{"formula": "second transition state in the aqueous cleavage of the Si-P bond of SiF3-PH2 (a cluster model of phosphorus-doped silicon) by OH⁻", "case": "3 further explicit waters, etchant at 1 mol/L, associative path; at this point: Si-P breaks", "xc": "B3LYP-D4/C-PCM", "distance between the central Si and the leaving P [Å]": 3.473, "magnitude of the unstable-mode frequency [cm⁻¹]": 72}